Simulation summary

MoO2Br adsorbed on Mo/Si-terminated tetragonal MoSi2(110) by rev-vdW-DF2 -> shortest adsorbate-to-substrate Mo–Si bond distance 2.39 Å, d<sub>min</sub>(Mo_ads-Mo_surf) 2.94 Å, shortest adsorbate-to-substrate Br–Mo bond distance 2.93 Å, shortest adsorbate-to-substrate O–Mo bond distance 2.11 Å, intra-adsorbate Mo–Br bond length 2.63 Å, intra-adsorbate Mo–O bond length 1.84 Å